CsSiTe3 (P-1) / PBEsol (remark: without LO-TO splitting) / top optical phonon: 383 cm⁻¹